DFT results

formula; symmetry; case; method; result
GdCuGa₃; I4mm; -; PBEsol+SOC; magnetic moment 1.39 μ_B/atom
SrLaRu₂Ge₂; P4mm; Zn_Ge (site 1 of 2), 1 in every 8 substituted; DFT-PBEsol; substitutional energy 1.56 eV